First-principles data

| Crystal | Space group | Case | Theory | Remark | Work function [eV] |
|---|---|---|---|---|---|
| As2 Hf6 V1 (10-10) surface | P-62m, No. 189 | 6.4 Å film | HSE | - | 3.64 |
| Al6 Au2 Pd1 (001) surface | Immm, No. 71 | 12.6 Å film | r²SCAN | - | 4.57 |
| Cd1 Sn3 Te4 (110) surface | P4/mmm, No. 123 | 15.5 Å film | GGA-PBEsol | - | 4.31 |
| Co3 Ru1 (10-10) surface | P-3m1, No. 164 | 4.4 Å film | HSEsol | - | 4.71 |
| Pd1 Sc1 Y1 (001) surface | Pnma, No. 62 | 12.5 Å film | GGA-PBEsol | - | 2.88 |
| ZrNb2C2 | Immm | (100) surface, 6.4 Å film | BEEF-vdW | - | 3.61 |
| TaRhSi | Pnma | (001) surface, 10.9 Å film | r²SCAN | - | 4.19 |
| Cu2 La1 Sb2 Sr1 (11-20) surface | P-3m1, No. 164 | 4.4 Å film | r2SCAN+SOC | - | 3.17 |
| Ti2Pt3Cu3 | R32 | (10-10) surface, 4.0 Å film | GGA-PBEsol | - | 4.49 |
| Mo6 Nb1 (10-10) surface | R-3, No. 148 | 6.8 Å film | HSE | - | 4.34 |
| ordered PdTeSe0.5S0.5 | P3m1, No. 156 | free-standing 2D crystal, 1 layer | r²SCAN | doubtful | 6.11 |
| Pd1 Ta2 Te6 | C2/m, No. 12 | free-standing 2D crystal, 1 layer | r2SCAN+rVV10 | - | 4.84 |